DFT results

Crystal  Symmetry  Case  Theory  Remark  Defect formation energy [eV]
Zn7Se5Te2  #160  Se_i^×, 42 atoms per supercell, pure elements as reference  HSE06  doubtful: it includes the strain energy of another functional's geometry  2.05
Pt7PdGe2Si6  #6  V_Pt^× (site 2 of 7), 32 atoms per supercell, pure elements as reference  r2SCAN+D3(BJ)  -  2.43
TaNbWSi6  #42  W_Si^× (next to 1 Nb, 5 Si, 3 Ta and 1 W), 27 atoms per supercell, pure elements as reference  PET-OMAD-S (machine-learned potential)  -  2.50
PdV2S2Se4  #12  Pd_S^×, 27 atoms per supercell, pure elements as reference  SCAN+rVV10  doubtful: it includes the strain energy of another functional's geometry  1.83
SrMgAlSn2  #119  Sn_i^×, 45 atoms per supercell, pure elements as reference  HSE06  doubtful: it includes the strain energy of another functional's geometry  1.75
PdAu2In  I-4m2  neutral Pd-on-In antisite, 32-atom cell, from the pure elements  r²SCAN  -  0.35
Y4Rh3Au  P4/mmm  neutral Au vacancy, 32-atom cell, from the pure elements  r²SCAN  -  1.93
MoPd4  #87  V_Pd^×, Pd-rich limit, 30-atom supercell  PET-OMAD-S (machine-learned potential)  -  2.02
cupric molybdate  #63  O_i^×, 36 atoms per supercell, pure elements as reference  r²SCAN  -  1.48
K2PbHfSe4  P2/m  neutral K vacancy (site 1 of 2), 32-atom cell, from the pure elements  HSE06  doubtful: it includes the strain energy of another functional's geometry  2.36
double perovskite La2CoPtO6  -  H_i^×, 40 atoms per supercell, pure elements as reference  HSE06  doubtful: it includes the strain energy of another functional's geometry  1.85
BaPd6Si4  #187  V_Pd^× (11-fold site), 33 atoms per supercell, pure elements as reference  PBEsol  -  2.15
Sr2Au7Zn  #115  V_Au^× (site 4 of 5), 30 atoms per supercell, pure elements as reference  PBEsol  -  0.67
MgPtTe  #216  V_Mg^×, 24 atoms per supercell, pure elements as reference  LAK  doubtful: it includes the strain energy of another functional's geometry  0.58
YNi4Sb2  #136  V_Y^×, 28 atoms per supercell, pure elements as reference  PET-OMAD-S (machine-learned potential)  -  2.61
Ti4Si2CN  #164  V_N^×, 32 atoms per supercell, pure elements as reference  HSE06  doubtful: it includes the strain energy of another functional's geometry  4.28
PdAuIn4  #123  Pd_Au^×, 24 atoms per supercell, pure elements as reference  r2SCAN+D3(BJ)-ATM  -  -0.55
Y2AuIn8  #123  C_i^×, 33 atoms per supercell, pure elements as reference  r2SCAN+D3(BJ)-ATM  -  2.06
Nb2CrRuN2  P4mm  neutral Ru-on-Cr antisite, 24-atom cell, from the pure elements  OFR2  doubtful: it includes the strain energy of another functional's geometry  0.61
Ga8TeSe5S2  P3m1  neutral S vacancy (site 2 of 2), 48-atom cell, from the pure elements  r2SCAN+D3(BJ)  -  3.82
BaCoS2O8  #148  V_Co^×, 48 atoms per supercell, pure elements as reference  r2SCAN+rVV10  -  4.71
LaAu9Zn3  #2  La_Au^× (12-fold site), 26 atoms per supercell, pure elements as reference  PBEsol  -  -0.08
TaWMo2Se8  #8  V_Se^× (site 8 of 8), 24 atoms per supercell, pure elements as reference  r2SCAN+rVV10  -  2.96
Zr3W3N4  C2  neutral Zr-on-W antisite (site 2 of 2), 30-atom cell, from the pure elements  LDA  doubtful: it includes the strain energy of another functional's geometry  -3.00